crystal  method  result
Fm-3m Pt(100) on F-43m InP(100), fit 3  r2SCAN+rVV10  minimum interfacial distance 2.25 Å; interfacial dipole shift 1.03 eV
hexagonal NbN(10-10) on top of orthorhombic GeAsSe(001)  r2SCAN+rVV10  minimum interfacial distance 3.15 Å; interfacial dipole shift 0.0315 eV
fcc Ag(100) on top of orthorhombic KO(010)  r2SCAN+rVV10  minimum interfacial distance 2.65 Å; interfacial dipole shift 2.08 eV
Fm-3m ZrN(100) on P42/mnm TiO2(100)  r2SCAN+rVV10  minimum interfacial distance 2.10 Å; interfacial dipole shift -3.41 eV
fcc Au(111) on top of tetragonal K2PtCl4(001)  r2SCAN+rVV10  minimum interfacial distance 3.19 Å; interfacial dipole shift 1.48 eV
rhombohedral Bi(01-12) on top of cubic NbRuSb(110)  r2SCAN+rVV10  minimum interfacial distance 2.71 Å; interfacial dipole shift -0.144 eV
tetragonal Sn(110) on top of cubic BaF2(111), lattice match 3  r2SCAN+rVV10  minimum interfacial distance 2.46 Å; interfacial dipole shift 0.715 eV
rutile RuO2(101) on top of tetragonal GeO2(101)  r2SCAN+rVV10  minimum interfacial distance 1.90 Å; interfacial dipole shift -1.32 eV
fcc Al(111) on top of pyrochlore La2Zr2O7(110), lattice match 2  r2SCAN+rVV10  minimum interfacial distance 1.79 Å; interfacial dipole shift 1.54 eV
Cmme Pb2OClF(010) on Fd-3m MgAl2O4(100)  r2SCAN+rVV10  minimum interfacial distance 2.30 Å
fcc Pd(110) on top of SiO2(100) [P41212], lattice match 4  r2SCAN+rVV10  minimum interfacial distance 2.13 Å
fcc Cu(100) on top of orthorhombic Ca2Si(001)  r2SCAN+rVV10  minimum interfacial distance 2.51 Å; interfacial dipole shift 2.15 eV
tetragonal V3B2(100) on top of cubic SnF3(110)  r2SCAN+rVV10  minimum interfacial distance 1.85 Å; interfacial dipole shift -1.19 eV
D022 NbGa3(101) on top of monoclinic ScTaO4(010)  r2SCAN+rVV10  minimum interfacial distance 2.03 Å; interfacial dipole shift 1.10 eV
P63/mcm Ti5Si3(10-10) on F-43m TiPtSn(110)  r2SCAN+rVV10  minimum interfacial distance 2.60 Å; interfacial dipole shift -0.758 eV
hexagonal Hf(10-11) on top of orthorhombic Ag2GeS3(010)  r2SCAN+rVV10  minimum interfacial distance 2.43 Å; interfacial dipole shift -1.06 eV
hexagonal CuS(0001) on top of L10 MnPt(110)  r2SCAN+rVV10  minimum interfacial distance 2.32 Å
fcc Al(100) on top of tetragonal InGaAs2(112) [zincblende (110)]  r2SCAN+rVV10  minimum interfacial distance 2.48 Å; interfacial dipole shift -0.0303 eV
tetragonal NbAs(101) on top of orthorhombic AlTaO4(010)  r2SCAN+rVV10  minimum interfacial distance 2.20 Å; interfacial dipole shift 0.593 eV
Pm-3m ScAl3(100) on P21/c ZrO2(111)  r2SCAN+rVV10  minimum interfacial distance 1.94 Å; interfacial dipole shift 0.0713 eV
orthorhombic RuB2(110) on top of chalcopyrite MgGeAs2(110)  r2SCAN+rVV10  minimum interfacial distance 2.05 Å; interfacial dipole shift 0.701 eV
P63/mmc C(0001) on P212121 GeF2(011)  r2SCAN+rVV10  minimum interfacial distance 3.10 Å; interfacial dipole shift -0.200 eV
Pnma Co2Si(001) on Pm-3m CsBr(110)  r2SCAN+rVV10  minimum interfacial distance 2.54 Å; interfacial dipole shift 2.03 eV
hexagonal Mg(0001) on top of antifluorite Be2C(111)  r2SCAN+rVV10  minimum interfacial distance 2.56 Å; interfacial dipole shift 0.689 eV
I4/mcm Mo5Si3(110) on R-3m RbLaS2(10-11)  r2SCAN+rVV10  minimum interfacial distance 2.44 Å; interfacial dipole shift 2.29 eV
hexagonal Hf3Al3C5(0001) on top of ε-GaSe(0001), lattice match 2  r2SCAN+rVV10  minimum interfacial distance 2.46 Å; interfacial dipole shift -1.24 eV
fcc Cu(111) on top of InSe(0001) [P63/mmc]  r2SCAN+rVV10  minimum interfacial distance 2.42 Å; interfacial dipole shift 0.275 eV
cubic InAs(100) on top of cubic Si(100)  r2SCAN+rVV10  minimum interfacial distance 2.33 Å; interfacial dipole shift 0.646 eV
tetragonal CoSn2(101) on top of cubic MgRh2O4(110)  r2SCAN+rVV10  minimum interfacial distance 1.94 Å; interfacial dipole shift -0.206 eV
Pnma Ru4Si3(001) on P21212 Pd7Se4(110)  r2SCAN+rVV10  minimum interfacial distance 2.30 Å
rock-salt NdSb(100) on top of tetragonal InGaSb2(001) [zincblende (100)]  r2SCAN+rVV10  minimum interfacial distance 3.14 Å; interfacial dipole shift -0.381 eV
cubic AuZn(111) on top of hexagonal NiSb(0001), lattice match 4  r2SCAN+rVV10  minimum interfacial distance 2.36 Å